Calculations on GeO2 (C2/c) (-0.8% biaxial strain in the (001) plane) with DFT (PBE) yield an electron effective mass of 0.48 m_0.

Calculations on Ga6PAs5 (P3m1) (-1.2% biaxial strain in the (10-10) plane) with DFT (r2SCAN) yield an electron effective mass of 0.16 m_0.

With DFT (LDA), we obtain for BaPbSn2O6 (P4/mmm, tetragonal) an electron effective mass of 0.23 m_0.

With PBE+D3(BJ), we obtain for an isolated sheet of InSe (in-plane ε_xx = ε_yy = +3%) an electron effective mass of 0.17 m_0.

With DFT (LDA), we obtain for GaAsP2Se6 (P21) an electron effective mass of 0.64 m_0.

With DFT (PBE), we obtain for LaSi2TaO8 (I-4m2, tetragonal) (remark: doubtful) an electron effective mass of 2.34 m_0.

Experimentally, unstrained WO3 (P21/c) has an electron mass of 0.9 m_e (298 K, approximate value). Calculations on monoclinic WO3 (P21/c, monoclinic) ((001)-plane biaxial strain: -0.8%) with DFT (PBEsol) (remark: doubtful) yield an electron effective mass of 0.42 m_0.

Calculations on Ga4AlP5 (Cm) with DFT (PBE) (remark: doubtful) yield an electron effective mass of 0.35 m_0.

Calculations on InAl2N3 (Cmc21, orthorhombic) with r2SCAN+rVV10 yield an electron effective mass of 0.26 m_0.

Calculations on ordered AlP0.5As0.5 (Cc, monoclinic) with DFT (PBE) (remark: doubtful) yield an electron effective mass of 0.32 m_0.

With DFT (PBEsol), we obtain for GaB2N2P (P3m1, trigonal) (pressure: 12 GPa) an electron effective mass of 0.41 m_0.

With DFT (r2SCAN), we obtain for Sn2SiGeO8 (Pmmm) (+0.5% uniaxial strain along [100]) an electron effective mass of 0.25 m_0.

Calculations on SrIn2Se4 (Cccm, orthorhombic) with rSCAN yield an electron effective mass of 0.23 m_0.

With DFT (PBE), we obtain for cubic RbCdF3 (Pm-3m, cubic) ([001]–[110] shear strain: +2.25%) an electron effective mass of 0.43 m_0.

Calculations on In2AlN3 (I-4m2, tetragonal) with GLLB-SC yield an electron effective mass of 0.12 m_0.

Calculations on ordered Ge0.25Si0.75O2 (P3, trigonal) with DFT (PBE) yield an electron effective mass of 0.64 m_0.

With PBE+D3(BJ), we obtain for In2Ga6TeSe7 (P3m1, trigonal) ([1-100]–[0001] shear strain: +5.4%) an electron effective mass of 0.08 m_0.

With PBE+D4, we obtain for Sb4S2TeSeI4 (Pm, monoclinic) ([010]–[100] shear strain: +3.6%) an electron effective mass of 0.31 m_0.

Calculations on Cd4SSe2Te (Pm, monoclinic) ((001)-plane biaxial strain: +1%) with DFT (r2SCAN) yield an electron effective mass of 0.10 m_0.

With DFT (PBE), we obtain for ZrSnO4 (Pnc2, orthorhombic) an electron effective mass of 0.55 m_0.

Calculations on ordered InSe0.5S0.5 (P-6m2, hexagonal) with PBE+D3(BJ) yield an electron effective mass of 0.09 m_0.

With DFT (r2SCAN), we obtain for cubic CsPbBr3 (Pm-3m) (-0.8% uniaxial strain along [111]) an electron effective mass of 0.23 m_0.

With DFT (PBE), we obtain for YAl5N6 (C2/m, monoclinic) an electron effective mass of 0.38 m_0.

With PBEsol+U, we obtain for Hf2SnGeO8 (Cm, monoclinic) an electron effective mass of 0.45 m_0.